DFT results

r²SCAN run on HgCdSTe [R3m, rhombohedral] (remark: without LO-TO splitting) finished: maximum zone-center phonon frequency (no LO-TO splitting) = 255 cm-1
PET-OMat-S (machine-learned potential) run on Ti6IrBi [Pm-3, cubic] (remark: without LO-TO splitting) finished: maximum zone-center phonon frequency (no LO-TO splitting) = 317 cm-1
GGA-PBEsol run on BaIr2B2 [Fddd, orthorhombic] (remark: without LO-TO splitting) finished: maximum zone-center phonon frequency (no LO-TO splitting) = 743 cm-1
GGA-PBEsol run on Sr2PdZn [R3m, rhombohedral] (remark: without LO-TO splitting) finished: maximum zone-center phonon frequency (no LO-TO splitting) = 193 cm-1
EAM (force field) run on Fe3PtCo2 [Cmmm, orthorhombic] (remark: without LO-TO splitting) finished: maximum zone-center phonon frequency (no LO-TO splitting) = 282 cm-1
EAM (force field) run on Fe2CoPt2Ni [P4mm, tetragonal] (remark: without LO-TO splitting) finished: maximum zone-center phonon frequency (no LO-TO splitting) = 292 cm-1
r²SCAN run on In2SnPb [I-4m2], -2% uniaxial strain along [010] (remark: without LO-TO splitting) finished: maximum zone-center phonon frequency (no LO-TO splitting) = 98 cm-1
SevenNet-l3i5 (machine-learned potential) run on CoBi2O6 [P-31m, trigonal], uniaxially strained by +2.4% along [0001], zero transverse strain (remark: without LO-TO splitting) finished: maximum zone-center phonon frequency (no LO-TO splitting) = 498 cm-1
GGA-PBEsol run on cubic CaFeO3 (remark: without LO-TO splitting) finished: maximum zone-center phonon frequency (no LO-TO splitting) = 627 cm-1
GGA-PBEsol run on ordered Mg0.5Cd0.5Se [P-4m2, tetragonal], under biaxial strain of +0.75% in the (100) plane (remark: without LO-TO splitting) finished: maximum zone-center phonon frequency (no LO-TO splitting) = 307 cm-1
r²SCAN run on ZrTaSn2S8 [C2/m, monoclinic] (remark: without LO-TO splitting) finished: maximum zone-center phonon frequency (no LO-TO splitting) = 354 cm-1
r²SCAN run on Ag2TeI4 [I4/m, tetragonal], +1.6% biaxial strain in (100), no Poisson relaxation (remark: without LO-TO splitting) finished: maximum zone-center phonon frequency (no LO-TO splitting) = 131 cm-1